hafnon (hafnium silicate), B_Si-P_Si complex, q = -1, S = 1/2, approximately C1 symmetry by PBEsol on HSE06 geometries (remark: this charge is never the stable one) → sum of B atomic spin populations 0.00 electrons, sum of Hf atomic spin populations 0.07 electrons, sum of O atomic spin populations 0.48 electrons, sum of P atomic spin populations 0.44 electrons, sum of Si atomic spin populations 0.01 electrons
individual In atom on the (110) surface of Al by r2SCAN+rVV10 (remark: this method missed its lab check on metal adatoms) → E_b of the adatom relative to the free atom (negative = bound) -3.079 eV
In2O3 in the amorphous phase, O atom (bonded to 4 In; 2.75 Å from the defect) at an O vacancy with one H 2.5 Å away (charge -1; as H on metal; the missing O was bonded to 3 In; the metals nearest to the vacant site are In at 1.7 Å, In at 2.0 Å, In at 2.5 Å, In at 3.3 Å and In at 4.0 Å) by HSE06 on r2SCAN geometries (remark: such values missed their lab check; a learned potential made the glass; it may ionize in a larger cell; metals trap two of the electrons, and in HSE06 such forms are almost never as stable as charge +1; the sign means little, as η is near 1) → C_Q (e²qQ/h) of ¹⁷O -4.13 MHz
amorphous In-Ga-Zn-O (In:Ga:Zn = 1:4:1), O atom (bonded to 2 Ga and 1 Zn; 3.57 Å from the defect) at interstitial H (charge -1; as a hydroxyl; nearest metals In at 2.4 Å, Ga at 2.5 Å, Ga at 2.7 Å, In at 2.8 Å and In at 2.8 Å) by LAK on r2SCAN geometries (remark: such values missed their lab check; a learned potential made the glass; metals trap two of the electrons, and in HSE06 such forms are almost never as stable as charge +1; includes a lasting rearrangement of the glass) → C_Q (e²qQ/h) of ¹⁷O 4.54 MHz
Zn-doped Σ7 (321)[-111] symmetric tilt grain boundary in fcc Rh, Rh substitutional site, 1.4 Å off the boundary plane, 1 solute/0.81 nm² by r2SCAN meta-GGA (remark: this method missed its lab check) → segregation energy ΔE_seg from a bulk Rh substitutional site (negative if bound) -0.04 eV
Al(CH3)3 adsorbed on Al-terminated θ-CuAl2(001) precovered with 2.2 Me-amd per nm², 1.83 nm² cell, Me-amd: N,N'-dimethylacetamidinate by rev-vdW-DF2 (remark: the layer has a lower arrangement that the search missed) → nearest-neighbor distance from adsorbate Al to surface Al 2.90 Å, maximum Al–C bond distance in the adsorbate 2.02 Å
OH-covered m-ZrO2(001) with 7.5 nm⁻² bridge-bonded OH, after one-for-one Cl-for-OH exchange of 3.7 OH nm⁻², reaction OH(surface) + 1/2 Cl2(g) → Cl(surface) + 1/2 O2(g) + 1/2 H2(g), lateral cell area of 1.07 nm² by rev-vdW-DF2//r2SCAN+rVV10 (remark: not checked against measurements) → mean differential reaction energy over the range from zero to this coverage 1.55 eV
amorphous In-Ga-Zn oxide (In:Ga:Zn = 10:1:1), O atom (bonded to 2 In and 1 Ga at 1.83 to 2.20 Å), defect-free, quenched sample 5 by r2SCAN with semicore states (remark: such values missed their lab check; a learned potential made the glass) → C_Q (e²qQ/h) of ¹⁷O 4.20 MHz
BCl3 on a clean Si(111) slab with a (2×2) adatom–rest-atom structure, coverage 0.65 per nm², reacted: split into BCl2 (on Si) and Cl (on Si), 1 B-Cl bond opened by rev-vdW-DF2//r2SCAN+rVV10 (remark: the same calculation in r2SCAN+rVV10 missed its lab check; other products may be lower) → reaction energy for chemisorption from the gas, with reaction at the surface (negative = exothermic) -1.80 eV
zinc blende aluminum arsenide, Si_Al-Si_Al complex, charge 0, atom: Si with 4 As at 2.34 to 2.41 Å, part of the defect by r2SCAN ΔSCF (remark: such values missed their lab check; one k-point can split like atoms by about 0.3 eV; the frozen core may make Si's shifts 10 to 20% too large; less sure, as charge may have moved towards the hole) → Si 2p core-level binding energy shift relative to substitutional Si on the Al site in charge state +1 -0.53 eV, final-state screening term in ΔE_B(Si 2p) relative to Si_Al(q = +1) 0.02 eV
amorphous In-Ga-Zn oxide (In:Ga:Zn = 1:3:6), O atom (neighbours Ga at 1.89 Å (which has 5 O), Zn at 1.95 Å (4 O), Zn at 2.12 Å (4 O), Ga at 2.17 Å (4 O); 2.84 Å from the defect) at an O vacancy with one H 2.4 Å away (charge 0; as H on metal; the missing O was bonded to 1 Ga and 2 Zn; the metals nearest to the vacant site are Zn at 1.6 Å, Ga at 1.8 Å, Ga at 2.7 Å, Zn at 2.9 Å and Zn at 3.4 Å) by HSE06 on r2SCAN geometries (remark: a learned potential made the glass; this form is never the stable one in HSE06) → s-channel spin population in the atom's projector augmented-wave sphere 0.007 electrons, p-electron spin moment of the atom within its PAW sphere 0.064 electrons
H* elimination from adsorbed Ni(iPr-amd)2 to give Ni(CH3CH(CH3)NC(CH3)NC(CH3)CH3)(iPr-amd)* on Al/Ni-terminated NiAl(110) precovered with 1.8 CH3CH(CH2)CH3/nm², 1.64 nm² cell, iPr-amd: N,N'-diisopropylacetamidinate by optB88-vdW//rev-vdW-DF2 (remark: the same calculation in rev-vdW-DF2 missed its lab check on clean surfaces' barriers) → E_a from the adsorbed reactant 1.26 eV